{"formula": "rearranged bare β-Si₃N₄(0001) after chlorine adsorption to a coverage of 4.0 nm⁻²", "case": "reaction 1/2 Cl2(g) → Cl(surface), 1.50 nm² cell", "xc": "RPBE//r2SCAN+rVV10", "remark": "not checked against measurements; a rebuilt layer, which a real surface needn't reach; its edge-sharing tetrahedra may be unusually reactive", "average ΔE of reaction over the coverage range from zero to the present coverage [eV]": -1.92, "coverage-averaged reaction energy, 2.7 nm⁻² → this coverage [eV]": -2.37}
{"formula": "amorphous Ga-Zn oxide (Ga:Zn = 1:1)", "case": "O atom (bonded to 2 Ga and 1 Zn; 3.16 Å from the defect) at an O vacancy with one H 2.2 Å away (charge -1; as H on metal; the missing O was bonded to 1 Ga and 3 Zn; the metals nearest to the vacant site are Zn at 1.5 Å, Zn at 1.9 Å, Zn at 2.1 Å, Ga at 2.3 Å and Ga at 3.4 Å)", "xc": "LAK on r2SCAN geometries", "remark": "such values missed their lab check; a learned potential made the glass; the structure isn't a minimum in HSE06; metals trap two of the electrons", "¹⁷O QCC (C_Q) [MHz]": -5.01}
{"formula": "gaseous Ni(allyl)(hfac)⁻", "case": "doublet, anion of: (allyl)(hexafluoroacetylacetonato)nickel", "xc": "PBE0-D3(BJ)//ωB97X-D3(BJ)", "E_elec(S = 3/2) − E_elec(S = 1/2) [eV]": 0.38}
{"formula": "P on Si's site with added H near the interface of HfO2/SiO2 on Si0.75Ge0.25(001) strained to Si", "case": "3.1 Å into the Si0.75Ge0.25 from interface 1, the upper (001) face of Si0.75Ge0.25 against SiO2", "xc": "TASK", "remark": "one site in one model; one charge is only metastable; the passivant doesn't stay bonded at the defect; the same calculation in HSE06 missed its lab check", "thermodynamic charge transition level ε(+2/+1) referenced to the Si₀.₇₅Ge₀.₂₅ valence band maximum [eV]": -0.07}
{"formula": "CH₃CH(CH₃)OH* → CH₃C(CH₃)OH* + H* on Ru(0001) with 3.1 nm⁻² of preadsorbed N,N'-dimethylacetamidinate", "case": "1.59 nm² cell, Me-amd: N,N'-dimethylacetamidinate", "xc": "RPBE//rev-vdW-DF2", "remark": "the barrier may be too high, as the path starts above the reactants' lowest state; it binds differently on the clean surface; the clean surface's cell may differ in width", "TS energy shift, covered minus clean surface, gas-referenced [eV]": 2.54}
{"formula": "non-crystalline Al₂O₃ on the (2̄01) plane of beta-phase Ga₂O₃", "case": "Ga atom (bonded to 5 O at 1.90 to 2.08 Å; 2.1 Å from the defect's centre; 7.0 Å into the β-Ga2O3 from the other interface) at an O vacancy (charge 0; 6.0 Å into the β-Ga2O3 from the interface) in a stack", "xc": "HSE06 ΔSCF", "remark": "atoms' shifts narrowly missed their lab check; one small model of the interface; the glass has partly ordered", "Ga 2p binding energy shift with respect to the same atom without the defect [eV]": 0.05}
{"formula": "gas-phase dissociation HfF4(PMe3)⁻ → HfF3(PMe3)⁻ (as loosely held pieces) + F", "xc": "ωB97M-V//ωB97X-D3(BJ)", "remark": "not checked against measurements; the ion is at best metastable; a dipole-bound anion wouldn't show in this basis", "ΔE of dissociation at 0 K [eV]": 6.14}
{"formula": "wz-GaN:Sr,Ti with 25% Sr and 25% Ti as percentages of all cation sites", "case": "stress-free, one quasi-random Ga24Sr12Ti12N48 cell", "xc": "r2SCAN+rVV10", "remark": "not checked against measurements", "thickness-extensional coupling factor squared, k_t² [%]": 4.8}
{"formula": "tetragonal tungsten silicide (WSi₂)", "sg": "I4/mmm, #139", "case": "Re dopant on a Si site", "xc": "DFT-r2SCAN", "Bader charge on Re [e]": -0.23, "local magnetic moment on Re [μ_B]": 1.04, "V_rel [Å³]": 7.1, "minimum Re-W distance [Å]": 2.55, "minimum Re-Si distance [Å]": 2.63}
{"formula": "interstitially incorporated H close to where the SiO₂ film meets the 4H-SiC(112̄0) substrate", "case": "1.8 Å into the amorphous SiO2 from interface 1, bonded to 1 O at charge +1, bonded to 1 O at charge -1", "xc": "HISS", "remark": "one site in one model; its rebonding leaves an atom further out short of a bond; the defect moves or rebonds away from this site; the H stays a proton, with its electrons on the stack's own atoms; its depth differs with its charge; the same calculation in HSE06 missed its lab check", "effective correlation energy U_eff at charge state 0 [eV]": -0.54}
{"formula": "amorphous oxide of In and Ga in the atomic ratio 1:5", "case": "Ga atom (neighbours O at 1.85, 1.85 and 1.95 Å; H at 1.54 Å; nearest metal In at 2.95 Å; 1.54 Å from the defect) at an O vacancy holding one H (charge -1; as H on metal; the missing O was bonded to 1 In and 2 Ga; nearest metals In at 1.8 Å, Ga at 2.0 Å, Ga at 2.2 Å, Ga at 3.3 Å and Ga at 3.5 Å)", "xc": "LAK ΔSCF on r2SCAN geometries", "remark": "not checked against measurements; a learned potential made the glass; metals trap two of the electrons, and in HSE06 such forms are almost never as stable as charge +1; without the cell's charged background, about 0.2 eV higher per unit of positive charge", "Ga 2p core-level shift (CLS) from the mean Ga binding energy in the pristine film [eV]": -0.42}
{"formula": "gaseous SnH(OMe)", "case": "name: hydrido(methoxo)tin", "xc": "G0W0@ωB97X-D3(BJ)//ωB97X-D3(BJ)", "binding energy of occupied level 1, counted from the highest, with levels of like energy grouped [eV]": 9.1}
{"formula": "c-boron nitride", "case": "B-vacancy-assisted migration of B-site Zn, path: the lowest for long-range travel, charge -4", "xc": "DFT-HSE06", "remark": "the pair may not be bound; not checked against measurements", "diffusion barrier [eV]": 3.28, "migration volume ΔVm = ∂Em/∂P [Å³]": 0.5, "dE_m/dε for in-plane biaxial strain, (001) plane (ε > 0 in tension, min. over orientations) [meV/%]": -143, "highest slope of migration energy vs. tensile biaxial strain in the (001) plane among hop orientations [meV/%]": 160, "minimum strain derivative of the migration barrier over orientations, uniaxial stress along [110] (tensile strain positive) [meV/%]": -99, "largest (most positive) strain coefficient of the migration energy among orientations, under uniaxial tension along [110] [meV/%]": 86}
{"formula": "amorphous In-Zn oxide (In:Zn = 1:3)", "case": "O atom (bonded to 1 In and 3 Zn; 3.07 Å from the defect) at an O vacancy (charge 0; the missing O was bonded to 1 In and 3 Zn; nearest metals Zn at 1.8 Å, Zn at 1.9 Å, In at 2.2 Å, Zn at 2.8 Å and Zn at 3.4 Å)", "xc": "LAK on r2SCAN geometries", "remark": "such values missed their lab check; a learned potential made the glass", "¹⁷O QCC (C_Q) [MHz]": 2.54}
{"formula": "N on O's site near the interface of amorphous Al2O3 on amorphous InGaZnO4", "case": "1.4 Å into the amorphous Al2O3 from interface 2, at a site bonded to 3 Al", "xc": "DFT-HSE06", "remark": "one site in one model; a metastable level; not converged with the cell's size; this method missed its lab check; includes rebonding", "vertical charge transition level above the VBM of amorphous InGaZnO₄ (charge +2 → +1) [eV]": 3.28, "Franck-Condon shift in the final state of the +2 → +1 charge transition [eV]": 2.07, "configuration-coordinate difference ΔQ between the +2 and +1 charge states [amu^½ Å]": 7.4}
{"formula": "one Ca atom on free-standing monolayer 1H-MoS2 with three empty S columns about one ring", "xc": "HSE06+rVV10 on r2SCAN+rVV10 geometries", "remark": "not checked against measurements", "Eb for penetration through the sheet, from the landing site [eV]": 2.95}
{"formula": "reaction Ni(Me-amd)2* → Ni(CH3NC(CH3)NCH2)(Me-amd)* + H* on Al/Ni-terminated NiAl(110) precovered with 11.0 H per nm²", "case": "1.64 nm² cell, Me-amd: N,N'-dimethylacetamidinate", "xc": "RPBE//rev-vdW-DF2", "activation barrier relative to the adsorbed reactant [eV]": 2.05, "TS energy vs. gas-phase reactant [eV]": 1.47}
{"formula": "HfAl₂O₅ in non-crystalline form", "case": "reaction Hf-O + H2 → Hf-H + H-O of one molecule with one Hf-O bond, at one 2 Å bond picked as typical, with the attacked Hf bonded to 7 O, and the leaving O to 1 Al and 2 Hf at angles of 103° and 121° to the bond", "xc": "transition-state theory on r2SCAN+rVV10", "remark": "not checked against measurements; a learned potential made the glass; the search is unsure in glasses with a metal; the attacked bond doesn't fully break; no tunnelling or back reaction", "common logarithm of the rate per bond in s⁻¹ at sorption equilibrium with 1 bar of gas at 400 °C": -11.0, "common logarithm of the rate per bond in s⁻¹ at sorption equilibrium with 1 bar of gas at 900 °C": -3.7}
{"formula": "Sb(N(CH₃)₂)3(g) + CH₃OH(g) → Sb(N(CH₃)₂)2(CH₃O)(g) + HN(CH₃)₂(g)", "xc": "transition-state theory with Eckart tunneling on PBE0-D3(BJ)//ωB97X-D3(BJ)", "remark": "the same calculation in ωB97M-V missed its lab check on rates", "log₁₀ of the second-order rate constant (cm³ molecule⁻¹ s⁻¹) in the infinite-pressure limit at 100 °C": -15.6, "log₁₀ of the second-order rate constant (cm³ molecule⁻¹ s⁻¹) in the infinite-pressure limit at 200 °C": -15.4, "log₁₀ of the second-order rate constant (cm³ molecule⁻¹ s⁻¹) in the infinite-pressure limit at 300 °C": -15.2, "log₁₀ of the second-order rate constant (cm³ molecule⁻¹ s⁻¹) in the infinite-pressure limit at 400 °C": -15.1}
{"formula": "amorphous aluminum tin zinc oxide (Al:Sn:Zn = 1:2:4 in atomic ratio) with interstitial hydrogen", "xc": "DD-PBE0", "remark": "a learned potential made the glass; not checked against measurements; a larger cell would probably lower r2SCAN's barrier at some sites", "standard deviation over sites of the lowest single-hop barrier, charge -1, from H on metal to a hydroxyl [eV]": 0.38}
{"formula": "amorphous mixed oxide of indium, gallium and zinc in the atomic proportions 1:1:2", "case": "O atom (neighbours Zn at 2.02 Å (which has 4 O), Zn at 2.05 Å (4 O), Zn at 2.07 Å (5 O), In at 2.11 Å (5 O); 2.41 Å from the defect) at an O vacancy with one H 4.0 Å away (charge 0; as H on metal; the missing O was bonded to 2 In and 2 Zn; the metals nearest to the vacant site are Ga at 1.8 Å, In at 2.0 Å, Zn at 2.1 Å, Zn at 2.8 Å and Zn at 3.3 Å)", "xc": "LAK on r2SCAN geometries", "remark": "not checked against measurements; a learned potential made the glass; this form is never the stable one in HSE06", "¹⁷O Fermi contact term [MHz]": -27.0, "¹⁷O HFC tensor principal value of least magnitude [MHz]": -17.7, "principal ¹⁷O hyperfine coupling constant of intermediate magnitude [MHz]": -17.9, "largest-magnitude principal value of the ¹⁷O hyperfine tensor [MHz]": -45.4}
{"formula": "grain-boundary diffusion of Pd along the Σ11 (113)[11̄0] symmetric tilt boundary of fcc Ir", "xc": "DFT-PBEsol", "remark": "the same calculation in r2SCAN missed its lab check", "energy change on segregation from the lowest-energy site in bulk Ir (negative if energetically favourable) [eV]": -0.22}
{"formula": "(001) surface of SnF₄", "case": "reaction Sn(tfac)3* + F* + Htfac(g) → Sn(tfac)4* + HF(g) (tfac = trifluoroacetylacetonate) at a top Sn atom (originally bonded to 6 F), 1.65 nm² cell", "xc": "rev-vdW-DF2//r2SCAN+rVV10", "remark": "not checked against measurements; a state is an ion pair, not a neutral adsorbed molecule; a state may be metastable; crowded by its periodic images", "energy change on ligand uptake [eV]": 0.11}
{"formula": "bare (110)-oriented molybdenum surface", "case": "O atom (bonded to C and Ru, and to Mo of the surface; one of 3 alike) of intact adsorbed Ru(acac)3, coverage 0.65 per nm²", "xc": "PBEsol ΔSCF on r2SCAN+rVV10 geometries", "remark": "not checked against measurements; partly dissociated, with a bond stretched by over 18%; at best metastable, as a reacted form is lower", "XPS chemical shift of O 1s vs. O bonded to 2 H in H₂O(g) (adsorbate-free surface work function added) [eV]": -3.38}
{"formula": "(1̄11) facet of monoclinic HfO₂ hydroxylated to 2.3 terminal and 2.3 bridging OH sites per nm²", "case": "band of the bend of OH bonded to two Hf (the lower in wavenumber of 2 such; 2 modes per cell) at the reacting site before the step O-H* + MoF6 → O-MoF5* + HF, 1.3 nm² cell", "xc": "DFT-PBEsol", "remark": "such values missed their lab check in r2SCAN+rVV10; other bonds also changed, which the equation doesn't show", "intensity-weighted harmonic frequency ΣI_iω_i/ΣI_i [cm-1]": 1014}
{"formula": "wurtzite GaN", "sg": "P63mc", "case": "Ca on Ga's site next to Sc on Ga's site, charge 0, spin 1/2, about C1 symmetry, nucleus: Ca with 4 N at 2.19 to 2.25 Å, part of the defect, 2.25 Å from the atom with the most spin", "xc": "DD-PBE0 on HSE06 geometries", "⁴³Ca nuclear quadrupole coupling constant [MHz]": -3.25, "integrated spin magnetization in the atom's Voronoi volume [electrons]": 0.041}
{"formula": "MgZnO₂ (Pmc2₁) containing 6.6×10²⁰ cm⁻³ H dopants on O sites (H occupancy of 1.56% of the O sites)", "case": "ordered alloy, periodic array of neutral dopants, site beside 2 Mg and 2 Zn, at the undoped r2SCAN lattice, site symmetry m, no spin-orbit coupling", "xc": "DFT-r2SCAN", "remark": "the same calculation in HSE06 missed its lab check; another form is close in energy, and other methods may prefer it; the Fermi level is uncertain", "Fermi level position above the VBM [eV]": 3.387, "energy upshift ΔE of the fundamental absorption edge [eV]": 0.736}
{"formula": "aqueous conversion of [Cu(C6H4O2)2]³⁻ (roughly seesaw, singlet, ligand bound by 4 phenolic O) to [Cu(C6H4O2)2]³⁻ (T-shaped, singlet, ligand bound by 3 phenolic O)", "case": "ligand, in any protonation state: catecholate", "xc": "PBE0-D3(BJ)/SMD//B3LYP-D4 with no outer waters", "remark": "not checked against measurements", "standard free energy change ΔG° at 25 °C [kJ/mol]": -2.9}
{"formula": "amorphous oxide of In and Zn in the atomic ratio 1:5", "case": "O atom (bonded to 4 Zn at 1.92 to 2.11 Å) (the higher in coupling of 2 such), defect-free, quenched sample 6", "xc": "HSE06 on r2SCAN geometries", "remark": "such values missed their lab check; a learned potential made the glass; the sign means little, as η is near 1", "¹⁷O QCC (C_Q) [MHz]": 2.42}
{"formula": "monoclinic zirconium(IV) oxide", "case": "N-Ti pair (N_O–Ti_Zr), charge +4, at a 3-fold site of O, C1 symmetry", "xc": "PBEsol at r2SCAN's lattice", "mean separation of the defect's nitrogen atom from 2 neighbouring oxygen atoms [Å]": 1.360}
{"formula": "PtAl", "sg": "P213", "case": "free-standing 3.1 nm thick (110) film, 54 atomic layers, both faces Al-terminated and cut 0.65 Å above the next Al/Pt layer, 300 K, current along [001], by projection on atomic spheres", "xc": "DFT-r2SCAN", "layer-resolved ballistic conductance fraction (layer 1 from the top, Al plane) [%]": 1.2, "fraction of the ballistic conductance carried by layer 2 from the top (Al/Pt) [%]": 5.2, "layer-resolved ballistic conductance fraction (layer 3 from the top, Pt plane) [%]": 5.0, "layer-resolved ballistic conductance fraction (layer 4 from the top, Pt plane) [%]": 3.5, "fraction of the ballistic conductance carried by layer 5 from the top (Al/Pt) [%]": 4.2, "layer-resolved ballistic conductance fraction (layer 6 from the top, Al plane) [%]": 0.5}
{"formula": "tetragonal niobium trialuminide (NbAl₃)", "sg": "I4/mmm, #139", "case": "Sᵢ diffusion, at the highest saddle for diffusion in three dimensions, S next to 4 Al and 2 Nb, host Al displaced off the lattice sites", "xc": "DFT-r2SCAN", "Bader charge on S [e]": -2.02, "V_Bader(S) [Å³]": 19.6}